Crystal & System & Functional & Remark & Result \\
\hline
bare Mo(110) & reaction MoO2Cl2 → MoO2Cl* + Cl* at a full inhibitor layer of benzenethiol (bound by PhSH → C6H5S* + ½ H2; 2.0 per nm²), 1.54 nm² cell, gas at 10 Pa & transition-state theory on r2SCAN+rVV10 & not checked against measurements; the inhibitors move aside, over an unknown barrier; with estimated vibrations & Arrhenius activation energy of the reaction from the adsorbed state (400 °C) 0.45 eV; log10 of the prefactor of the reaction from the adsorbed state in s⁻¹ (400 °C) 13.2; log10 of the rate constant of the reaction from the adsorbed state in s⁻¹ (400 °C) 9.8; log10 of the reverse rate constant in s⁻¹ (400 °C) 2.6; log10 of the reaction probability per collision (400 °C) 0.0 \\
bare TaN(100) (cubic, distorted) & reaction Ta(NMe2)5 → Ta(NMe2)4* + NMe2* (Ta(NMe2)5 = pentakis(dimethylamido)tantalum) at a full inhibitor layer of bis(dimethylamino)dimethylsilane (bound by SiMe2(NMe2)2 → SiC4H12N* + C2H6N*; 1.3 per nm²), less one molecule per cell,, supercell area 1.54 nm², p$_{gas}$ = 10 Pa & transition-state theory on optB88-vdW//r2SCAN+rVV10 & not checked against measurements; from a constrained structure, not a true saddle; its electronic state is in doubt; the ideal slab's distortion is peculiar to this cell; the product can fall back, so it assumes a further step that takes 1 s; with estimated vibrations & log10 of the net rate per site in s⁻¹, ignoring competing reactions (150 °C) 0.5; log10 of the net rate per site in s⁻¹, ignoring competing reactions (250 °C) -0.5; log10 of the net rate per site in s⁻¹, ignoring competing reactions (350 °C) -3.2 \\
amorphous Ta$_{2}$O$_{5}$ at an OH density of 4.7 per nm² on which Ru(cymene)(chd) has bound as O-Ru(cymene)(chd·H)* by taking H from a surface O-H* & reaction Ru(cymene)(chd·H)* + H2 → Ru(chd·H)(H2)* + cymene (with the co-reactant's H-H bond parted), 1.27 nm² supercell & rev-vdW-DF2//r2SCAN+rVV10 & not checked against measurements; a lower path may exist; an approximate top, which may be no true saddle; an unconfirmed saddle; one patch of a glass that a learned potential made; the slab has a lower form & activation barrier (from the adsorbed state) 1.15 eV; transition-state energy (relative to the separated reactants) 1.03 eV \\
wurtzite-type CoO(0001) surface with a bridging OH coverage of 5.7 nm⁻² (model of the native oxide of Co) & reaction Ru(tmm)(CO)3 → Ru(tmm)(CO)2* + CO (Ru(tmm)(CO)3 = tricarbonyl(trimethylenemethane)ruthenium) at a full inhibitor layer of butylphosphonic acid (bound by BuPO3H2 → PC4H10O3* + H*; 2.8 per nm²), less one molecule per cell,, supercell area 1.40 nm², p$_{gas}$ = 10 Pa & transition-state theory on optB88-vdW//r2SCAN+rVV10 & not checked against measurements; a product has no bond to the surface, and might desorb; an unconfirmed saddle; the separated products may be too high; this method nearly closes the oxide's gap; with estimated vibrations & log10 of the net rate per site in s⁻¹, ignoring competing reactions (150 °C) -9.4; log10 of the net rate per site in s⁻¹, ignoring competing reactions (250 °C) -7.6; log10 of the net rate per site in s⁻¹, ignoring competing reactions (350 °C) -6.4 \\
bare Mo(110) versus α-cristobalite SiO2(101) with 4.9 OCH3 per nm² & initial uptake of MoCl5 with no inhibitor, precursor at 10 Pa & transition-state theory on r2SCAN+rVV10 (no better than guessing on published processes) & this method missed its lab check on sticking probabilities; first steps on ideal surfaces, not a film's selectivity; the limits are for a further step that takes 1 s or no time; this approach missed its lab check on selectivity; uptake on Mo(110) may be too high; uptake on methoxylated cristobalite may be too low & lower limit of log10 of the uptake rate on Mo(110) over that on methoxylated cristobalite (250 °C) 11.1; lower limit of log10 of the uptake rate on Mo(110) over that on methoxylated cristobalite (400 °C) 10.0; lower limit of log10 of the uptake rate on Mo(110) over that on methoxylated cristobalite (550 °C) 9.2; upper limit of log10 of the uptake rate on Mo(110) over that on methoxylated cristobalite (250 °C) 29.3; upper limit of log10 of the uptake rate on Mo(110) over that on methoxylated cristobalite (400 °C) 27.1; upper limit of log10 of the uptake rate on Mo(110) over that on methoxylated cristobalite (550 °C) 25.6 \\
bare Pt(111) & reaction MoO2(acac)2 → MoO(acac)2* + O* (MoO2(acac)2 = bis(acetylacetonato)dioxomolybdenum), 1.67 nm² cell, gas at 10 Pa & transition-state theory on rev-vdW-DF2//r2SCAN+rVV10 & this method missed its lab check on sticking probabilities; a higher saddle may lie on the way; an unconfirmed saddle; its electronic state is in doubt; with estimated vibrations & log10 of the rate constant of the reaction from the adsorbed state in s⁻¹ (250 °C) 3.8 \\
bare W(110) surface & H2O adsorbed on a full inhibitor layer of butyltrihydroxysilane (bound by Si(nBu)(OH)3 → SiC4H11O3* + ½ H2; 5.4 per nm²), supercell area 1.48 nm², p$_{gas}$ = 10 Pa & transition-state theory on optB88-vdW//r2SCAN+rVV10 & r2SCAN+rVV10 missed its lab check on layers' densities and losses; includes a rearrangement of the surface & log10 of the equilibrium fractional coverage by the intact molecule, ignoring reactions (250 °C) -6.1 \\
NH$_{2}$/NH-terminated amorphous Si$_{3}$N$_{4}$ (4.3 NH$_{2}$/nm², 4.3 NH/nm²) & Mo(C6H6)2 adsorbed on a full inhibitor layer of acetylacetone (enol) (bound by Hacac + NH2* → C5H7O2* + NH3; 3.4 per nm²), 1.16 nm² supercell & transition-state theory on HSE06-D3(BJ)//r2SCAN+rVV10 & not checked against measurements; a structure isn't fully relaxed; one patch of a glass that a learned potential made; the slab has a lower form; with estimated vibrations & Arrhenius activation energy of molecular desorption (250 °C) 0.51 eV; log10 of the rate constant of molecular desorption in s⁻¹ (150 °C) 10.3; log10 of the rate constant of molecular desorption in s⁻¹ (250 °C) 11.5; log10 of the rate constant of molecular desorption in s⁻¹ (350 °C) 12.3 \\
non-crystalline SiO$_{2}$ with 4.1 surface OH groups per square nanometer & Si(NCO)4 adsorbed on a full inhibitor layer of (dimethylamino)trimethylsilane (bound by SiMe3(NMe2) + H* → SiC3H9* + C2H7N; 2.8 per nm²), less one molecule per cell,, 1.45 nm² supercell & transition-state theory on rev-vdW-DF2//r2SCAN+rVV10 & not checked against measurements; one patch of a glass that a learned potential made; the slab has a lower form; with estimated vibrations & Arrhenius activation energy of molecular desorption (250 °C) 0.63 eV; log10 of the rate constant of molecular desorption in s⁻¹ (150 °C) 10.3; log10 of the rate constant of molecular desorption in s⁻¹ (250 °C) 11.8; log10 of the rate constant of molecular desorption in s⁻¹ (350 °C) 12.7 \\
hydroxylated monoclinic ZrO2(-111), with 4.5 bridging OH per nm², carrying the product of O-H* + Ru(cymene)(chd) → O-Ru(cymene)(chd·H)* & reaction Ru(cymene)(chd·H)* + H2 → Ru(chd·H)(H2)* + cymene (with the co-reactant's H-H bond parted), 1.33 nm² supercell & ωB97M-V//r2SCAN+rVV10 & not checked against measurements; a higher saddle may lie on the way; a lower path may exist; the saddle covers only part of the step & activation barrier (from the adsorbed state) 0.92 eV; transition-state energy (relative to the separated reactants) 0.77 eV \\
bare TiN(100) & reaction MoCl5 → MoCl4* + Cl* at a full inhibitor layer of CF3C2H4SH (bound by CF3C2H4SH → C3H4SF3* + ½ H2; 5.6 per nm²), less one molecule per cell,, 1.78 nm² cell & rev-vdW-DF2//r2SCAN+rVV10 & not checked against measurements & transition-state energy (relative to the separated reactants) 1.17 eV; shift of the transition-state energy by the inhibitor (inhibited less uninhibited surface, each at its best site) 6.00 eV \\
non-crystalline HfO$_{2}$ with 6.7 surface OH groups per square nanometer & reaction O-H* + Hf(OiPr)4 → O-Hf(OiPr)3* + iPrOH (Hf(OiPr)4 = tetraisopropoxohafnium) at a full inhibitor layer of (dimethylamino)trimethylsilane (bound by SiMe3(NMe2) + H* → SiC3H9* + C2H7N; 2.5 per nm²), supercell area 1.19 nm², p$_{gas}$ = 10 Pa & transition-state theory on HSE06-D3(BJ)//r2SCAN+rVV10 & not checked against measurements; a surface atom is drawn up, over an unknown barrier; one patch of a glass that a learned potential made; with estimated vibrations & Arrhenius activation energy of desorption of the gaseous product (250 °C) 0.48 eV; log10 of the rate constant of desorption of the gaseous product in s⁻¹ (250 °C) 12.7 \\
bare TiN(100) versus amorphous SiO2 with 4.1 OH per nm² & initial uptake of bis(cyclopentadienyl)nickel with no inhibitor, precursor at 10 Pa & transition-state theory on rev-vdW-DF2//r2SCAN+rVV10 (no better than guessing on published processes) & this method missed its lab check on sticking probabilities; first steps on ideal surfaces, not a film's selectivity; one patch of a glass that a learned potential made; the slab has a lower form; this approach missed its lab check on selectivity; uptake on TiN(100) may be too high & log10 of the uptake rate on TiN(100) over that on SiO2 (150 °C) 7.0; log10 of the uptake rate on TiN(100) over that on SiO2 (250 °C) 6.4; log10 of the uptake rate on TiN(100) over that on SiO2 (350 °C) 6.0 \\
amorphous MoO3 with 4.1 OH per nm² (a model of molybdenum's native oxide) & reaction O-H* + Hf(MeCp)2Me2 → O-Hf(MeCp)Me2* + MeCpH (Hf(MeCp)2Me2 = dimethylbis(methylcyclopentadienyl)hafnium), 1.46 nm² cell, gas at 10 Pa & transition-state theory on r2SCAN+rVV10 & this method missed its lab check on sticking probabilities; an upper limit; from a constrained structure, not a true saddle; one patch of a glass that a learned potential made; with estimated vibrations & log10 of the prefactor of the reaction from the adsorbed state in s⁻¹ (250 °C) 12.0; log10 of the rate constant of the reaction from the adsorbed state in s⁻¹ (250 °C) 3.1 \\
Si(100) (2×1) reconstructed surface with every dimer atom capped by one H & reaction Si-H* + MoO2(acac)2 → Si-MoO2(acac)* + Hacac (MoO2(acac)2 = bis(acetylacetonato)dioxomolybdenum), supercell area 2.36 nm², p$_{gas}$ = 10 Pa & transition-state theory on rev-vdW-DF2//r2SCAN+rVV10 & this method missed its lab check on sticking probabilities; with estimated vibrations & log10 of the rate constant of the reaction from the adsorbed state in s⁻¹ (250 °C) -7.7 \\
(0001)-oriented 4H-SiC whose topmost Si atoms each carry one chemisorbed H & reaction Si-H* + Hf(NEtMe)4 → Si-Hf(NEtMe)3* + HNEtMe (Hf(NEtMe)4 = tetrakis(ethylmethylamido)hafnium), supercell area 1.56 nm², p$_{gas}$ = 10 Pa & transition-state theory on rev-vdW-DF2//r2SCAN+rVV10 & this method missed its lab check on sticking probabilities; a lower path may exist; on the hexagonally stacked one of this polytype's two terraces; the saddle may be that of another motion & Arrhenius activation energy of the reaction from the adsorbed state (250 °C) 1.82 eV; log10 of the rate constant of the reaction from the adsorbed state in s⁻¹ (250 °C) -7.4; log10 of the reverse rate constant in s⁻¹ (250 °C) 1.7; log10 of the reaction probability per collision (250 °C) -21.3 \\
bare Ru(0001) surface & reaction Ru(tmm)(CO)3 → Ru(tmm)(CO)2* + CO* (Ru(tmm)(CO)3 = tricarbonyl(trimethylenemethane)ruthenium) at a full inhibitor layer of 1-hexene (bound by BuCHCH2 → C6H11* + ½ H2; 4.4 per nm²), supercell area 1.57 nm², p$_{gas}$ = 10 Pa & transition-state theory on optB88-vdW//r2SCAN+rVV10 & not checked against measurements; an unconfirmed saddle; the inhibitors move aside, over an unknown barrier; the top may be a constrained point on the way into the layer; with estimated vibrations & Arrhenius activation energy of the reaction from the adsorbed state (250 °C) 0.90 eV; log10 of the rate constant of the reaction from the adsorbed state in s⁻¹ (250 °C) 3.8; log10 of the reverse rate constant in s⁻¹ (250 °C) 10.4; log10 of the forward rate per site in s⁻¹, ignoring the reverse reaction (250 °C) -3.6 \\
bare Rh(111) surface & reaction Hf(NMe2)4 → C8H23HfN4* + H* (by C-H scission; Hf(NMe2)4 = tetrakis(dimethylamido)hafnium) at a full inhibitor layer of (dimethylamino)trimethylsilane (bound by SiMe3(NMe2) → SiC5H14N* + ½ H2; 2.0 per nm²), less one molecule per cell,, supercell area 0.99 nm², p$_{gas}$ = 10 Pa & transition-state theory on r2SCAN+rVV10 & not checked against measurements; assumes that the H is carried off; r2SCAN+rVV10's magnetism here may be an artefact; with estimated vibrations & log10 of the net rate per site in s⁻¹, ignoring competing reactions (150 °C) 3.7; log10 of the net rate per site in s⁻¹, ignoring competing reactions (250 °C) 1.9; log10 of the net rate per site in s⁻¹, ignoring competing reactions (350 °C) 0.5 \\
bare Cu(111) surface & reaction Ru(EtCp)2 → C14H17Ru* + H* (by C-H scission; Ru(EtCp)2 = bis(ethylcyclopentadienyl)ruthenium) at a full inhibitor layer of 1-hexene (bound by BuCHCH2 → C6H11* + ½ H2; 2.7 per nm²), 1.48 nm² supercell & r2SCAN+rVV10 & not checked against measurements & reaction energy (from the separated reactants to the adsorbed products) -0.03 eV \\
hydrogen-passivated Si$_{0.5}$Ge$_{0.5}$(100)-(2×1) surface with a single H on every dimer atom & reaction Si-H* + HfCp(NMe2)3 → Si-NMe2* + HfH(C5H5)(NMe2)2 (HfCp(NMe2)3 = (cyclopentadienyl)tris(dimethylamido)hafnium), supercell area 1.22 nm², p$_{gas}$ = 10 Pa & transition-state theory on optB88-vdW//r2SCAN+rVV10 & r2SCAN+rVV10 missed its lab check on sticking probabilities; one random arrangement of the alloy; with estimated vibrations & log10 of the rate constant of the reaction from the adsorbed state in s⁻¹ (250 °C) 3.5 \\
non-crystalline Al$_{2}$O$_{3}$ with 7.2 surface OH groups per square nanometer & reaction O-H* + Si(nPr)Cl3 → O-Si(nPr)Cl2* + HCl (Si(nPr)Cl3 = trichloro(propyl)silane), supercell area 1.11 nm², p$_{gas}$ = 10 Pa & transition-state theory on r2SCAN+rVV10 & this method missed its lab check on sticking probabilities; a lower path may exist; an adduct forms first, over the path's highest saddle; one patch of a glass that a learned potential made; other bonds change too; the slab has a lower form & log10 of the reaction probability per collision (250 °C) -1.9 \\
clean tungsten-terminated WC(0001) & reaction HfCp(NMe2)3 → C11H22HfN3* + H* (by C-H scission; HfCp(NMe2)3 = (cyclopentadienyl)tris(dimethylamido)hafnium), 0.88 nm² supercell & rev-vdW-DF2//r2SCAN+rVV10 & not checked against measurements & reaction energy (from the separated reactants to the adsorbed products) -4.55 eV \\
clean CoSi$_{2}$(111) surface with Si-Co-Si trilayer termination & reaction C4H9S* → C4H9* + S* at a full inhibitor layer of butanethiol (bound by BuSH → C4H9S* + H*; 3.6 per nm²), 1.10 nm² supercell & r2SCAN+rVV10 & this method missed its lab check on layers' densities and losses & activation barrier 1.59 eV \\
native oxide of tungsten, modeled as amorphous WO$_{3}$ with 4.1 OH per nm² & reaction O-[C5H13O2Si]* + HfCl4 → O-HfCl3* + [C5H13O2Si]Cl at a full inhibitor layer of trimethoxy(propyl)silane (bound by Si(nPr)(OMe)3 + H* → SiC5H13O2* + CH4O; 2.0 per nm²), less one molecule per cell,, 1.46 nm² supercell & ωB97M-V//r2SCAN+rVV10 & not checked against measurements; one patch of a glass that a learned potential made & reaction energy (from the separated reactants to the separated products) 0.18 eV \\